Simulation summary

trigonal AuGaSe$_{2}$ [P3m1, #156]; DFT (LDA); E$_{form}$ -0.16 eV/atom
HfZr2NbO8 [C222]; TPSS (remark: doubtful: it includes the strain energy of another functional's geometry); E$_{form}$ -3.21 eV/atom
InGa3Te4 [P3m1]; DFT (PBEsol) (remark: doubtful: it includes the strain energy of another functional's geometry); E$_{form}$ -0.29 eV/atom
hexagonal As$_{2}$CCa$_{3}$Ti [P$\bar{6}$m2, #187]; DFT (r2SCAN); E$_{form}$ -0.52 eV/atom
tetragonal CuHf$_{2}$LaO$_{6}$ [P4/mmm, #123]; r2SCAN+D3(BJ); E$_{form}$ -3.09 eV/atom
orthorhombic Co$_{9}$Pd [Amm2, #38]; DFT (PBE); E$_{form}$ 0.03 eV/atom
orthorhombic ordered Cd$_{0.25}$Zn$_{0.75}$S$_{0.5}$Te$_{0.5}$ [Amm2, #38], Imm2 ordering; DFT (PBEsol); E$_{form}$ -0.51 eV/atom
monoclinic ordered Ba$_{0.5}$Ca$_{0.5}$SnO$_{3}$ [Pm, #6]; DFT (PBE) (remark: doubtful: it includes the strain energy of another functional's geometry); E$_{form}$ -2.12 eV/atom
orthorhombic ordered Hf$_{0.4}$Zr$_{0.2}$Ti$_{0.4}$N [Imm2, #44]; revTPSS (remark: doubtful: it includes the strain energy of another functional's geometry); E$_{form}$ -1.81 eV/atom
tetragonal germanium disulphide [I$\bar{4}$2d, #122]; DFT (PBEsol); E$_{form}$ -0.35 eV/atom; vs measured: GeS2 (phase not stated): formation enthalpy = -125.4 kJ/mol (298 K)
orthorhombic Mn$_{3}$P$_{3}$Zr$_{2}$ [Ama2, #40]; DFT (PBE); E$_{form}$ -0.61 eV/atom
monoclinic Cu$_{2}$InO$_{4}$Sc [C2/m, #12]; DFT (PBEsol); E$_{form}$ -1.75 eV/atom